Within Boltzmann transport in two models of scattering (r²SCAN's bands fitted to HSE06's, with spin-orbit coupling), orthorhombic distrontium silicide (temperature: 900, bands: hse06, doping: 20) is found to have a two-signed thermoelectric power at T = 900 K of -129 uV/K. Within Boltzmann transport in two models of scattering (r²SCAN's bands fitted to HSE06's, with spin-orbit coupling), BiSb₃Te₆ (No. 160) (temperature: 900, bands: hse06, doping: 19) is found to have a two-signed thermoelectric power at T = 900 K of 0.0 uV/K.